First-principles data

1. iridium (Fm-3m), substrate-free layer, 1.78 nm thick, parallel to the (111) plane, thickness: 8 atomic layers, adsorbate: O (ordered, top side only), coverage: 7.8 atoms/nm²: PBEsol on rescaled r2SCAN geometries (remark: this method missed its lab check on elements' work functions) electron work function W, mean of the top and bottom sides 5.80 eV
2. 3C-gallium monophosphide, Cl_P, defect charge +2, concentration 1e20 cm⁻³, carrier-phonon scattering not included: HSE06 (partly with r2SCAN force constants) + T-matrix and Boltzmann transport (remark: the same calculation in r2SCAN missed its lab check on dopants that give free carriers; the defect's scattering is probably a little low) average inverse relaxation time for phonon-defect scattering at 0.5 THz 0.032 ns⁻¹, average inverse relaxation time for phonon-defect scattering at 1 THz 0.67 ns⁻¹, average inverse relaxation time for phonon-defect scattering at 1.5 THz 6.4 ns⁻¹, average inverse relaxation time for phonon-defect scattering at 2 THz 93 ns⁻¹, average inverse relaxation time for phonon-defect scattering at 3 THz 39 ns⁻¹
3. paired Sc_Al and V_N at the 180° DW on (10-10) in wz-AlN, m-plane IDB*, defect in the +1 charge state at (0.333, 0.667, 0) + (0.333, 0.667, -0.5), nonpolar parent setting, areal density 1/(93 Å²): r2SCAN on r2SCAN+rVV10 geometries (remark: not checked against measurements; uncorrected for its images' field, which can attract the wall) domain-wall binding energy of the defect (positive = bound) 0.240 eV, abs(E_domain 1 − E_domain 2) of the defect 0.217 eV
4. Si(111), with one OH on each top Si atom, etch step (*Si)3Si(OH) + HCl(g) → (*Si)3SiCl + H2O(g) (HCl replacing OH), 1.15 nm² cell: transition-state theory on RPBE//r2SCAN+rVV10 (remark: r2SCAN+rVV10 missed its lab check on barriers; a higher saddle may lie on the way; a lower path may exist; the saddle covers only a later part of the step) log10 of the elementary-step rate per free surface site in s⁻¹ from the gas at p = 1 Torr and T = 25 °C -13.9, log10 of the elementary-step rate per free surface site in s⁻¹ from the gas at p = 1 Torr and T = 250 °C -7.2, log10 of the elementary-step rate per free surface site in s⁻¹ from the gas at p = 1 Torr and T = 600 °C -3.5
5. Ni(acac)2 adsorbed on Ni/Si-terminated NiSi(111) precovered with 2.6 H per nm², 1.54 nm² cell, acac: acetylacetonate: rev-vdW-DF2 (remark: this method missed its lab check on clean surfaces; it binds differently on the clean surface) E_ads − E_ads(clean surface), positive if weaker 0.46 eV
6. β-gallium sesquioxide (C2/m), Co_Ga, charge -1, spin 3/2, on the Ga site with 6 O at a mean 2.00 Å, about Cs symmetry, nucleus: O with 3 Ga at 1.84 to 2.03 Å and 1 Co at 2.09 Å, 2.09 Å from the atom with the most spin, mean of 3 alike: DD-PBE0 on HSE06 geometries (remark: the sign means little, as η is near 1) eQV_zz/h at the ¹⁷O nucleus -3.24 MHz
7. porous organosilicate glass (SiCOH) with two methyl groups to three Si (modelled as Si27C18O45H54), reaction Si-CH3 + NH3 → Si-NH2 + CH4 of one molecule with one Si-CH3 bond, at one 1.84 Å bond picked for a low transition state, with the attacked Si bonded to 3 O and 1 C, and the leaving C to 3 H and 1 Si at angles of 109°, 112° and 112° to the bond: r2SCAN+rVV10 (remark: this method missed its lab check on reaction energies; the glass is a bond-switching model) ΔrG at 25 °C and gas partial pressures of 1 bar each, with the by-product released as a gas -0.68 eV, ΔrG at 400 °C and gas partial pressures of 1 bar each, with the by-product released as a gas -0.64 eV, ΔrG at 900 °C and gas partial pressures of 1 bar each, with the by-product released as a gas -0.59 eV
8. elementary step Si₃H₈* + * → SiH₃SiHSiH₃* + H* on NbSi₂(10-12) with Si termination: RPBE//rev-vdW-DF2 (remark: not checked against measurements) ΔE_rxn (species adsorbed separately) -0.91 eV
9. gas-phase dissociative ionization e⁻ + MePO3H2 → PO(OH)2⁺ + CH3 + 2 e⁻, parent molecule: methylphosphonic acid: ωB97M-V//ωB97X-D3(BJ) (remark: not checked against measurements) thermochemical threshold at 0 K 12.02 eV
10. BuSH adsorbed on amorphous SiO2 with 4.1 F per nm², intact molecule, surface coverage 0.69 nm^-2: r2SCAN+rVV10 (remark: one small patch, and a learned potential made the glass; the surface is metastable, as it has a lower form) net Bader charge of the adsorbate 0.04 e, ΔE_vac on adsorption -0.13 eV
11. the gas-phase oxidative addition PtCl2(CO) + HCl → PtHCl3(CO): ωB97X-D3(BJ) Hirshfeld charge q_Pt in reactant 1 0.41 e, r(Cl-H) for the reacting bond of reactant 2 1.28 Å, Mayer bond order (MBO) of the reactive Cl–H bond in the second reactant 0.99, Hirshfeld charge at the Cl center of the second reactant -0.13 e
12. proton bound to O at the head-to-tail 90° domain wall on (011) in polar orthorhombic (Pca21) HfO2, a twin that exchanges b and c, by the operation (a,c,b), charge +1, defect at (0.25, 0.75, 0.75) of the non-polar parent's cell, 3-fold O site, one defect per 74 Å² of wall, wall moving with oxygen staying in its cation tetrahedron: PBEsol on r2SCAN+rVV10 geometries (remark: not checked against measurements) clean-wall barrier for an equal wall area 0.079 eV
13. β-trisilicon tetranitride, (O_N + P_Si) complex, charge +1, spin 1/2, on the N site with 3 Si at a mean 1.73 Å, about Cs symmetry, nucleus: N with 1 P at 1.66 Å and 2 Si at 1.78 to 1.79 Å, 1.66 Å from the atom with the most spin, mean of 2 alike: HSE06 (remark: this charge is never the stable one) smallest-magnitude principal value of the ¹⁴N hyperfine tensor 11.5 MHz, intermediate-magnitude principal value of the ¹⁴N hyperfine tensor 11.6 MHz, principal ¹⁴N hyperfine coupling constant of largest magnitude 28.2 MHz, core-polarization contribution to the ¹⁴N isotropic hyperfine coupling constant -5.05 MHz
14. single Li atom on freestanding pristine monolayer HfS₂ in the 1T phase: HSE06+rVV10 on r2SCAN+rVV10 geometries (remark: the same calculation in r2SCAN+rVV10 missed its lab check) E_ads at the most favorable site, referenced to the isolated atom, positive for binding 2.75 eV
15. Si₃H₈(ads) → SiH₃SiH₂(ads) + SiH₃(ads) on C49-TiSi₂(021) (Si termination, a < c < b): RPBE//rev-vdW-DF2 (remark: not checked against measurements; an adsorbate has partly split) ΔE_rxn (species adsorbed separately) -1.04 eV
16. a-InGaZnO₄ obtained at a quenching rate of 270 K ps⁻¹, Ga atom (bonded to 4 O; 3.38 Å from the defect) at an O vacancy holding one H (charge +1; as H on metal; the missing O was bonded to 2 In, 1 Ga and 1 Zn; nearest metals In at 2.0 Å, Zn at 2.2 Å, In at 2.8 Å, Ga at 3.3 Å and Ga at 3.5 Å): LAK on r2SCAN geometries (remark: such values missed their lab check; a learned potential made the glass; includes a lasting rearrangement of the glass) nuclear quadrupole coupling constant C_Q of ⁷¹Ga 26.6 MHz
17. Al(CH₃)Cl* → Al(CH₃)* + Cl* on Al/Rh-terminated RhAl(110): optB88-vdW//rev-vdW-DF2 (remark: this method puts whole depositions too far uphill) ΔE_rxn (species adsorbed separately) 0.01 eV
18. gas-phase bond fission of SiFCl₂I yielding SiFClI + Cl: r2SCAN-D4//ωB97X-D3(BJ) (remark: not checked against measurements) energy required to break the bond at T = 0 K 4.54 eV
19. [BaF(OH)(H₂O)₇] species in an aqueous medium, distorted tricapped trigonal prismatic, singlet: ωB97M-V/SMD//B3LYP-D4 with no outer waters HOMO energy -9.826 eV, lowest unoccupied molecular orbital (LUMO) energy (state may be diffuse) 0.335 eV, gas-to-solution transfer energy (continuum solvent model) -252.8 kJ mol⁻¹, dipole moment 19.37 D
20. single Hf atom on free-standing ML 1H-TaS₂ with one empty S column: rev-vdW-DF2 (remark: not checked against measurements) trans-sheet penetration energy barrier measured from the as-landed position 2.22 eV
21. pristine Cu(111), hexamethyldisilazane adsorbed, surface cell area 0.88 nm²: r2SCAN+rVV10 (remark: crowded by its periodic images) E_ads of the molecule (negative = bound) -0.82 eV
22. moly disilicide (I4/mmm), C11b crystal, stretched in the [001] direction, cell otherwise free to relax: r2SCAN (remark: past the first instability in r2SCAN) frequency of the softest non-translational phonon mode in a small supercell under 10% tensile strain (negative values denote imaginary modes) -0.71 THz, frequency of the softest non-translational phonon mode in a small supercell under 15% tensile strain (negative values denote imaginary modes) -4.15 THz
23. gaseous CrOBr⁺, triplet, cation of: bromooxochromium: r2SCAN-D4//ωB97X-D3(BJ) (remark: the singlet is spin-contaminated, so the true gap is probably about twice this; a ground state's spin is unsure) triplet-to-singlet electronic energy change 0.27 eV
24. Rh₂YSi₂ (I4/mmm): PBEsol (remark: not checked against measurements) ballistic-limit conductance per cross-sectional area, current crossing the (001) plane 0.604 ×10¹⁵ S/m², ballistic-limit conductance per cross-sectional area, current crossing the (100) plane 0.431 ×10¹⁵ S/m², ballistic-limit conductance per cross-sectional area, current crossing the (110) plane 0.420 ×10¹⁵ S/m², ballistic-limit conductance per cross-sectional area, current crossing the (101) plane 0.458 ×10¹⁵ S/m², ballistic-limit conductance per cross-sectional area, current crossing the (111) plane 0.445 ×10¹⁵ S/m², orientation-averaged ballistic conductance per unit area 0.492 ×10¹⁵ S/m²
25. single Mn atom on freestanding monolayer 1H-MoSe₂ with one Mo and its six coordinating Se atoms removed, at the site where it adsorbs: r2SCAN+rVV10 Bader charge of Mn 0.64 e, Hirshfeld magnetic moment of Mn 4.38 μ_B, total magnetic moment 3 μ_B, distance of closest approach between Mn and Se atoms 2.47 Å, distance of closest approach between Mn and Mo atoms 2.81 Å
26. β-carborundum, Re_Si, under the most favourable growth conditions for the dopant, Δμ_Re = -0.13 eV and Δμ_Si = -0.59 eV relative to the elemental phases: r2SCAN with HSE06 band edges (remark: an unsure finite-size correction; not checked against measurements) formation energy in the +3 charge state with the Fermi level at the valence band maximum 1.76 eV
27. reaction Mo((CH3)3CNH)(NH2)* → Mo((CH3)3CNH)(NH)* + H* on Mo/N-terminated β-Mo2N(001): rev-vdW-DF2 (remark: this method puts whole depositions too far uphill; the program warned about an electronic state) ΔE_rxn (species adsorbed separately) -0.09 eV
28. SiH₃F* → SiH₂F* + H* step on the Ni-terminated δ-Ni₂Si(100) slab (axes b < a < c): rev-vdW-DF2 (remark: it probably has a faster way to split) transition-state Si–H bond length for the bond being broken 2.23 Å, abs(ν_imag) at the TS, rigid slab 451 cm⁻¹, total net Bader charge of the adsorbed species in the TS geometry 0.02 e, ΔZPE‡ (forward) -0.05 eV
29. cobalt disilicide, A-type step on the (111) surface, C1 (fluorite) structure, non-reconstructed stepped (113) surface, whole Si-Co-Si sandwich outermost, one-layer steps between 5.4 Å terraces, energetically most favourable edge in PBEsol halfway between the chemical potential limits, edge coordination down to 5 at Si, surplus of 1 Si per step period over crystal and terraces: PBEsol (remark: such dipoles came out smaller than the few measured ones) dipole moment per step-edge period μ_step (positive for a work function decrease) 0.252 D
30. (100)-oriented HfF₄ surface, reaction Hf(CH3COO)* + F* + CH3COOH(g) → Hf(CH3COO)2* + HF(g) at a top Hf atom (originally bonded to 6 F), 1.52 nm² supercell: HSE06-D3(BJ)//r2SCAN+rVV10 (remark: not checked against measurements) reaction energy of the ligand's uptake -0.49 eV
31. TiO₂:Y (rutile, 2 Y_Ti + 1 V_O in 8 f.u.), lowest-energy configuration sampled, (110) thin film at -2% biaxial epitaxial strain, space group P1, axes referred to ideal rutile with a ≤ b, monodomain at 0 K and constant strain: r2SCAN+rVV10 with PBEsol's Born charges and ε∞ (remark: this method missed its lab check; a very soft mode makes the permittivity uncertain normal to the film; for one orientation of the dopants; the cell is polar, so this may be a frozen ferroelectric's response; undoped rutile TiO2 comes out much too soft) Tr(ε_static)/3 31.4, static relative permittivity along the film normal 14.8, static relative permittivity along the a axis 29.7, b-axis static k value 24.1, static permittivity parallel to the c axis 40.4
32. Mo growth on Mo(110) by thermal ALD, half-cycle A: MoBr₄, half-cycle B: Al(CH₃)₃, doses: 10 Pa for 2 s then 100 Pa for 10 s, with 5 s purges: a mean-field microkinetic model on optB88-vdW//rev-vdW-DF2 (worse than guessing on published processes) (remark: this model missed its lab check; saturation is unsure, as dense layers rebuild the surface; no growth of Mo, with solid C favoured; that may be false, as this functional puts deposition too far uphill) net Mo growth per cycle at 100 °C 0.00 atoms/nm², net Mo growth per cycle at 200 °C 0.00 atoms/nm², net Mo growth per cycle at 300 °C 0.00 atoms/nm², net Mo growth per cycle at 400 °C 0.00 atoms/nm²